First-principles data

At the harmonic transition-state theory on r2SCAN+rVV10//rev-vdW-DF2 level, the reaction Ti(N(CH3)2)2Cl2* + H* → Ti(N(CH3)2)2Cl* + HCl* on Si-terminated C54-TiSi2(111) (remark: the same calculation in rev-vdW-DF2 missed its lab check on barriers) shows a log10(k<sub>f</sub>/s⁻¹) at 200 °C, per site at unit coverages of -7.4, a log10(k<sub>f</sub>/s⁻¹) at 300 °C, per site at unit coverages of -3.7, a log10(k<sub>f</sub>/s⁻¹) at 400 °C, per site at unit coverages of -1.1 and a lg(k<sub>rev</sub>/s⁻¹) at 300 °C, site-normalised, unit coverages of 8.5.
According to r2SCAN+rVV10, yttrium-doped zinc blende GaN, 8.33 at.% on the cation sublattice (stress-free, one quasi-random Ga44Y4N48 cell) has an average Bader charge per Ga atom of 1.64 e, an average Bader charge per Y atom of 1.98 e and an average Bader charge per N atom of -1.67 e.
At the DFT (r2SCAN) level, cobalt disilicide (Fm-3m, #225) (fluorite-type structure, in shear on (111) along [-1-12], other stresses relaxed) shows an energy increase ΔE relative to the unsheared crystal at 1.4% shear strain of 0.5 meV atom⁻¹, an energy increase ΔE relative to the unsheared crystal at 3.5% shear strain of 2.8 meV atom⁻¹, an energy increase ΔE relative to the unsheared crystal at 7% shear strain of 10.7 meV atom⁻¹ and an energy increase ΔE relative to the unsheared crystal at 10.5% shear strain of 22.8 meV atom⁻¹.
According to r2SCAN+rVV10, the reaction O(surface) + H2S(g) → S(surface) + H2O(g) on initially bare (-111)-oriented monoclinic HfO<sub>2</sub> with 6.9 × 10¹⁴ S atoms/cm² incorporated in place of O (1.31 nm² cell) (remark: not checked against measurements; a rebuilt layer, which a real surface needn't reach) has a coverage-averaged reaction energy, 0 → this coverage of 0.29 eV and a mean differential reaction energy over the coverage step from 5.3 per nm² to this coverage of 0.83 eV.
According to rev-vdW-DF2, the reaction CH3C(CH)NC* → CH3CCH* + CN* on Ni/Si-terminated NiSi(111) has a d<sub>TS</sub>(N-C), breaking bond of 1.89 Å, a magnitude of the imaginary vibrational wavenumber at the saddle point, slab kept rigid of 396 cm⁻¹, a Q<sub>ads</sub>^TS (Bader, net) of -2.27 e and a ZPE(TS) − ZPE(reactant state) of -0.07 eV.
According to RPBE-D3//r2SCAN+rVV10, SiCl<sub>4</sub> on Cl-functionalized α-cristobalite SiO<sub>2</sub>(101) (4.9 Cl per nm²) (coverage 0.61 per nm², intact) (remark: not checked against measurements) has an adsorption energy, negative when adsorption is favourable of -0.27 eV.
According to LAK on r2SCAN geometries, an O atom (bonded to 4 Ga at 1.84 to 2.30 Å) in amorphous oxide of Ga and Zn in the atomic ratio 5:1 (defect-free, quenched sample 2) (remark: such values missed their lab check; a learned potential made the glass) has a ¹⁷O quadrupole coupling constant (C_Q) of 2.58 MHz.
According to LDA on r2SCAN+rVV10 geometries, a metal-ferroelectric-metal stack of (001)-oriented P4mm KNbO<sub>3</sub> and Pd(001) electrodes at zero bias (17 cation planes thick, ending in KO, fcc Pd strained to fit the film, abrupt single-domain model) (remark: the same calculation in r2SCAN+rVV10 missed its lab check; a band edge may be pinned at the Fermi level; includes any change in the interface's bonding) has a change in electron Schottky barrier height on polarization reversal (P away from minus toward the electrode) of 0.68 eV.